Computed values

the aqueous conversion of [Zn(C2H3O2)(H2O)5]⁺ (octahedral, singlet, ligand bound by 1 carboxyl O) to [Zn(C2H3O2)(H2O)3]⁺ (trigonal bipyramidal, singlet, ligand bound by 2 carboxyl O) (balanced by liquid water; ligand, in any protonation state: acetate) was studied in PBE0-D3(BJ)/SMD//B3LYP-D4 with no outer waters (remark: not checked against measurements), where its standard Gibbs energy change at 25 °C equals 6.3 kJ/mol.
Within LC-ωPBE-D3(BJ)/SMD//B3LYP-D4 with no outer waters, the aqueous conversion of C4H7NO4 (singlet, closed by a hydrogen bond from an acidic OH to another of its oxygens, protonated at amine N and carboxyl O) to C4H7NO4 (singlet, protonated at amine N and carboxyl O) (ligand, in any protonation state: L-aspartate) (remark: not checked against measurements) is found to have a standard Gibbs energy change at 25 °C of 8.9 kJ/mol.
the aqueous conversion of [Fe(C4H5O4)(OH)(H2O)4]⁺ (octahedral, sextet, ligand bound by 1 carboxyl O, protonated at carboxyl O) to [Fe(C4H5O4)(OH)(H2O)3]⁺ (octahedral, sextet, ligand bound by 2 carboxyl O, protonated at carboxyl O) (balanced by liquid water; ligand, in any protonation state: succinate) was studied in r2SCAN-D4/SMD//B3LYP-D4 with no outer waters (remark: not checked against measurements), where its standard Gibbs energy change at 25 °C equals 8.5 kJ/mol.
the aqueous conversion of [CuF(H2O)5]⁺ (octahedral, doublet) to [CuF(H2O)3]⁺ (square planar, doublet) (balanced by liquid water) was studied in PBE0-D3(BJ)/SMD//B3LYP-D4 with no outer waters (remark: not checked against measurements), where its standard Gibbs energy change at 25 °C equals 7.0 kJ/mol.
Within ωB97M-V/SMD//B3LYP-D4 with no outer waters, the aqueous conversion of [TiO(OH)4]²⁻ (distorted square pyramidal, singlet) to [TiO2(OH)2]²⁻ (tetrahedral, singlet) (mass-balanced with liquid-phase water) (remark: not checked against measurements) is found to have a standard Gibbs energy change at 25 °C of 20.9 kJ/mol.
the aqueous conversion of [Fe(NO3)(H2O)5]²⁺ (pentagonal bipyramidal, sextet, ligand bound by 2 O) to [Fe(NO3)(H2O)4]²⁺ (octahedral, sextet, ligand bound by 2 O) (balanced by liquid water; ligand, in any protonation state: nitrate) was studied in LC-ωPBE-D3(BJ)/SMD//B3LYP-D4 with no outer waters (remark: not checked against measurements), where its standard Gibbs energy change at 25 °C equals 11.3 kJ/mol.
the aqueous conversion of [Cu(H2O)6]²⁺ (octahedral, doublet) to [Cu(H2O)5]²⁺ (square pyramidal, doublet) (balanced by liquid water) was studied in r2SCAN-D4/SMD//B3LYP-D4 with no outer waters (remark: not checked against measurements), where its standard Gibbs energy change at 25 °C equals 5.8 kJ/mol.
the aqueous conversion of [BiCl2(OH)(H2O)2] (square pyramidal, singlet) to [BiCl2(OH)(H2O)3] (pentagonal pyramidal, singlet) (mass-balanced with liquid-phase water) was studied in ωB97M-V/SMD//B3LYP-D4 with 12 explicit outer waters and a learned potential's vibrations (remark: not checked against measurements; unsure by about 10 kJ/mol), where its standard Gibbs energy change at 25 °C equals 7.0 kJ/mol.